PBEsol run on antifluorite lithium oxide, Re replacing Li, 1 in 32 finished: lattice constant a = 4.666 Å, volumetric strain based on volume per atom = 5.727 %
r2SCAN+D4 run on LaAu6Si2 (space group P4/mmm, no. 123), neutral Si vacancy, 36-atom cell finished: DOS near EF (about ±0.4 eV) = 0.321 states/eV per atom
r2SCAN run on Mg2MnAu9 (space group P4/mmm, no. 123), neutral Au vacancy (site 4 of 4), 24-atom cell finished: DOS near EF (about ±0.4 eV) = 0.297 states/eV per atom, spin polarisation in the vicinity of the Fermi level = -9.54 %, M_tot per cell = 9.42 μ_B, maximum local spin moment = 4.513 μ_B
r2SCAN run on PdNi5 (11-20) surface (space group P-6m2, no. 187), 7.6 Å film finished: WF = 4.35 eV
HSE06 run on Ti2MoAu (space group Fm-3m, no. 225), neutral Ti vacancy, 32-atom cell finished: DOS near EF (about ±0.4 eV) = 0.596 states/eV per atom
LDA run on BaLa5S8 (space group I-4, no. 82), neutral Ba-on-La antisite (site 1 of 2), 28-atom cell finished: DOS near EF (about ±0.4 eV) = 0.548 states/eV per atom
rigid-ion Morse (force field) run on MgZnO2 (100) surface (space group Pna2_1, no. 33), 8.5 Å film finished: surface energy γ = 1.22 J m-2
LDA run on L12 TiCo3 finished: DOS near EF (about ±0.4 eV) = 1.526 states/eV per atom, spin polarisation in the vicinity of the Fermi level = -10.69 %, maximum local spin moment = 0.238 μ_B
HISS run on AgCu5 (010) surface (space group Amm2, no. 38), 3.9 Å film (remark: doubtful: it includes the strain energy of another functional's geometry) finished: surface energy γ = 1.28 J m-2
r2SCAN run on IrRhCoNi (space group R3m) (remark: doubtful) finished: ΔEf = 0.06 eV per atom
r2SCAN run on BeZn6S4Te3 (space group Cm, no. 8), neutral Zn vacancy (site 2 of 6), 28-atom cell finished: mean outward displacement of first-shell atoms from the defect site = -0.126 Å, maximum change in position of a host atom = 0.242 Å
r2SCAN run on Zr3O (space group R-3c, no. 167) finished: ΔEf = -1.55 eV per atom
WC run on IrCo5Ni4 (space group P3m1, no. 156) finished: DOS near EF (about ±0.4 eV) = 1.192 states/eV per atom, spin polarisation in the vicinity of the Fermi level = -47.44 %, maximum local spin moment = 1.738 μ_B
HSE06 run on Ga3AsSb2 (space group Pmm2), neutral Sb vacancy (site 2 of 3), 24-atom cell, from the pure elements (remark: doubtful: it includes the strain energy of another functional's geometry) finished: defect formation energy = 3.09 eV
r2SCAN run on Mg5Pt2 (001) surface (space group C2/c, no. 15), 3.7 Å film finished: WF = 2.92 eV
WC run on FeCo5Ni2 (space group I4/mmm), (100) surface, 5.2 Å film (remark: doubtful: it includes the strain energy of another functional's geometry) finished: surface energy γ = 3.22 J m-2
LDA run on InGaSTe (space group P-3m1, no. 164), isolated sheet, 1 layer (remark: doubtful) finished: WF = 5.24 eV
HSE06 run on Cu2InSeS2 (space group Cc, no. 9), Sb replacing Se, 1 in 6 finished: DOS near EF (about ±0.4 eV) = 0.315 states/eV per atom
LDA run on Mg4In2AsPN8 (space group Pm, no. 6) (remark: doubtful: it includes the strain energy of another functional's geometry) finished: ΔEf = -0.79 eV per atom
r2SCAN run on ScCuSnS3 (space group Cmc2_1, no. 36), Cl replacing S (next to 1 Cu, 2 Sc and 1 Sn), 5.56% Cl finished: calculated largest energy gap near the Fermi level = 1.269 eV, calculated electronic gap between occupied and empty levels = 0.000 eV
LDA run on Bi2Sb4SeTe8 (space group C2/m), sheet, 1 layer (remark: doubtful: it includes the strain energy of another functional's geometry) finished: ΔEf = -0.11 eV per atom
PBEsol run on In4Al2P3SbAs2 (space group R3, no. 146) finished: ΔEf = -0.21 eV per atom
PBEsol run on Ba3SrTiCoO8 (space group Amm2) finished: average volume per atom = 14.1 A^3/atom
SevenNet-l3i5 (machine-learned potential) run on Zr8N3O2 (space group C2/m, no. 12) finished: bulk modulus B0 = 186 GPa